Calculated properties

Crystal  Space group  System  Functional  Remark  Result  expt.
MgHfPt2As2  I-42d  -  LAK  doubtful: it includes the strain energy of another functional's geometry  formation energy -0.87 eV per atom  -
RuCuZn2  -  (110) slab, ~8 Å thick, outermost Cu replaced by Ni  GGA-PBEsol  -  mean distance to the nearest neighbour 2.502 Å; height between the outermost atoms 6.705 Å; distance from a replaced site to the nearest atom of the rest of the film 2.454 Å  -
LaAsO4  I41/a  Sb substituting for As, 1 in 10  LDA  -  computed widest gap near the Fermi level 3.715 eV; computed gap between filled and empty levels 3.715 eV  -
monoclinic Pb4SnSe3TeS  Pm  -  MN15  doubtful: it includes the strain energy of another functional's geometry  energy of mixing from Pb4SnSe3Te2 and Pb4SnSe3S2 in the R3m structure 15.33 meV/atom  -
Heusler MnCo2Si  Fm-3m  -  HSE  -  density of states within about 0.4 eV of the Fermi level 0.269 states/eV per atom; spin polarisation near the Fermi level 30.20 %; largest spin moment on one atom 3.460 μB  ordered moment 3.57 μB (Heusler, for Mn)
orthorhombic ordered CsAuI0.75Br2.25  Amm2  -  PET-MAD-S 1.6 (machine-learned potential)  -  transverse speed of sound in a polycrystal 0.983 km/s; elastic Debye temperature 99.01 K  -
orthorhombic CaSeO4  Cmce  Te incorporated on the Se sublattice (Te_Se), 1 in every 4 substituted  DD-r²SCANH  -  computed widest gap near the Fermi level 7.327 eV; computed gap between filled and empty levels 7.327 eV  -
triclinic CuWO4  -  Nb incorporated on the W sublattice (Nb_W), 1 in every 4 substituted  GGA-PBEsol  not the ground state; doubtful: the moment doesn't fit the electron count, so bands are partly filled on this k-mesh  density of states within about 0.4 eV of the Fermi level 0.256 states/eV per atom; spin polarisation near the Fermi level 3.02 %; net spin moment of the cell 2.837 μB; largest spin moment on one atom 0.535 μB  -
sillimanite (Al2SiO5)  -  vanadium incorporated on the Si sublattice, 1 in every 4 substituted  r²SCAN  -  lattice constant a 7.705 Å; lattice constant b 5.819 Å; lattice constant c 7.567 Å; mean distance from the doped site to its 4 nearest neighbours 1.770 Å; change in volume per atom 2.135 %  -
MgLaGa2Al  I-4m2  neutral Al-on-Mg antisite, 25-atom cell, from the pure elements  LDA  doubtful: it includes the strain energy of another functional's geometry  formation energy 0.00 eV  -
monoclinic Mn2Sn3O8  C2/m  (110) surface, 10.5 Å slab  WC  -  largest spin moment on one atom 4.609 μB  -
monoclinic Sr2Pt2Sn  C2/c  (100) surface, 9.8 Å slab  GGA-PBEsol  -  work function 2.78 eV  -